DFT results

1. MeCHO adsorbed on bare Ru(0001), 0.99 intact molecules per nm²: r²SCAN+rVV10 (remark: this method missed its lab check; at best metastable, as a reacted form is lower in r2SCAN+rVV10) adsorption energy (negative if bound) -1.44 eV
2. O2 on hydroxylated monoclinic ZrO2(-111) with 4.5 bridging OH per nm², 0.75 intact molecules per nm²: HSE06-D3//r²SCAN+rVV10 (remark: not checked against measurements) adsorption energy (negative if bound) -0.17 eV
3. N2 on clean Ir(111), 0.98 intact molecules per nm²: vdW-DF2 (remark: the same calculation in r2SCAN+rVV10 missed its lab check) adsorption energy (negative if bound) -0.26 eV
4. RuCp2 adsorbed on bare monoclinic HfO2(001), coverage 0.95 per nm², intact: r²SCAN+rVV10 (remark: not checked against measurements; the surface is metastable, as it has a lower form; a bond of the surface opens) adsorption energy (negative if bound) -1.31 eV
5. AlMe2Cl adsorbed on bare tetragonal SrTiO3(001), SrO-ended, 0.83 intact molecules per nm²: r²SCAN+rVV10 (remark: not checked against measurements; the real surface's reconstruction is left out; counts from the monomer, though the vapour can be largely dimers) adsorption energy (negative if bound) -3.67 eV
6. N* on clean rutile SnO2(110), adsorbate density 0.78 nm^-2: rev-vdW-DF2//r²SCAN+rVV10 (remark: not checked against measurements; the gap nearly closes, so it's sensitive to the cell and method; depends on the slab's thickness; at best metastable, as a reacted form is lower in r2SCAN+rVV10) adsorption energy (negative if bound) -2.08 eV, adsorption energy (against half a free N2 molecule) 3.08 eV
7. C2H6 adsorbed on Cu(111): r²SCAN+rVV10//rev-vdW-DF2 (remark: the same calculation in rev-vdW-DF2 missed its lab check) adsorption energy (negative if bound) -0.28 eV, formation energy (against CH4(g) and H2(g)) 0.53 eV
8. SiH3Cl(ads) on Si-terminated t-MoSi2(112) (O precoverage = 12.1 nm⁻²), A = 1.24 nm²: RPBE//rev-vdW-DF2 (remark: the same calculation in rev-vdW-DF2 missed its lab check on clean surfaces; the surface itself rearranges; the layer has a lower arrangement that the search missed; may include a further rebuilding of the surface) adsorption energy (negative if bound) 0.08 eV
9. PH3 adsorbed on Ni/Si-terminated NiSi(111): optB88-vdW//rev-vdW-DF2 (remark: the same calculation in rev-vdW-DF2 missed its lab check) adsorption energy (negative if bound) -0.78 eV
10. α-quartz SiO2(0001) (9.7 geminal silanols per nm²) with adsorbed H2O, 0.70 intact molecules per nm²: ωB97M-V//r²SCAN+rVV10 (remark: the same calculation in r2SCAN+rVV10 missed its lab check) adsorption energy (negative if bound) -0.44 eV
11. CH2CO adsorbate on Mo(110): RPBE//rev-vdW-DF2 (remark: the same calculation in rev-vdW-DF2 missed its lab check) adsorption energy (negative if bound) -1.85 eV, formation energy (against CH4(g), H2O(g) and H2(g)) 2.10 eV
12. acetone adsorbed on Si(100)-(2×1), with one OH and one H on each dimer, and every OH on the same side of the row, 0.85 intact molecules per nm²: rev-vdW-DF2//r²SCAN+rVV10 (remark: not checked against measurements; at best metastable, as a reacted form is lower in r2SCAN+rVV10) adsorption energy (negative if bound) -0.70 eV
13. SiCl4 over fluorinated c-Y2O3(111) (bixbyite, 9.3 F per nm²), 0.52 intact molecules per nm²: rev-vdW-DF2//r²SCAN+rVV10 (remark: not checked against measurements; partly dissociated, with a bond stretched by over 18%; one of several forms of this termination) adsorption energy (negative if bound) -1.50 eV
14. CH3NC(CH3)NCH2* on Al/Sc-terminated Al3Sc(111) precovered with 12.1 N*/nm², A = 1.16 nm²: rev-vdW-DF2 (remark: this method missed its lab check on clean surfaces; the surface itself rearranges; the layer has a lower arrangement that the search missed; may include a further rebuilding of the surface) adsorption energy (negative if bound) -4.46 eV, change in adsorption energy from the clean surface (positive if weaker) -1.38 eV
15. NMe3 adsorbed on bare Rh(111), coverage 1.01 per nm², intact: rev-vdW-DF2 (remark: the same calculation in r2SCAN+rVV10 missed its lab check) adsorption energy (negative if bound) -1.33 eV
16. benzotriazole adsorbed on hydroxylated α-Al2O3(0001), with 15.3 bridging OH per nm², 0.73 intact molecules per nm²: RPBE-D3//r²SCAN+rVV10 (remark: not checked against measurements) adsorption energy (negative if bound) -0.99 eV